First-principles data

compound, case, method, remark, "infrared intensity (per cell, field normal to the surface) [km/mol]"
(101) surface of α-cristobalite SiO₂ with 4.9 Q³ silanols/nm², "band of the antisymmetric C-H stretch of CH3 bonded to C (2 modes per cell) at the reacting site before the step O-Ru(EtCp)* + N2H4 → O-Ru(NHNH2)* + EtCpH (earlier: Ru(EtCp)(dmpd) binds at O-H and loses dmpd as Hdmpd; dmpd = 2,4-dimethylpentadienyl), A_cell = 1.6 nm²", r²SCAN+rVV10, not checked against measurements, 16
hydroxyl-terminated α-Al₂O₃(0001) (15.3 μ-OH/nm²), "band of the bend of OH bonded to two Al (the highest in wavenumber of 3 such; 3 modes per cell) at the reacting site before the step O-H* + Si(nPr)Cl3 → O-Si(nPr)Cl2* + HCl, A_cell = 1.4 nm²", r²SCAN+rVV10, not checked against measurements, 30